Computed values

crystal  system  theory  remark  C_Q(⁶⁷Zn) [MHz]
amorphous In-Zn-O with In:Zn = 1:3  Zn atom (bonded to 4 O; 2.43 Å from the defect) at interstitial H (charge -1; as a hydroxyl; nearest metals Zn at 2.4 Å, Zn at 2.7 Å, Zn at 2.7 Å, In at 2.8 Å and In at 2.9 Å)  HSE06 on r2SCAN geometries  such values missed their lab check; a learned potential made the glass; it may ionize in a larger cell; metals trap two of the electrons, and in HSE06 such forms are almost never as stable as charge +1; includes a lasting rearrangement of the glass; the sign means little, as η is near 1  -20.5